compound & system & functional & average interatomic distance in the bonds that stretch [Å] \\
\hline
OH-terminated α-cristobalite SiO$_{2}$(101) with 4.9 single Si-OH groups per nm² & band of the O-H stretch of OH bonded to Si (one mode per cell) at the reacting site before the step Zn-O-H* + HfCl4 → Zn-O-HfCl3* + HCl (earlier: ZnMe2 binds at O-H and loses Me as CH4, then H2O replaces the grafted group's Me with OH, releasing CH4), 1.6 nm² cell & PBEsol & 0.977 \\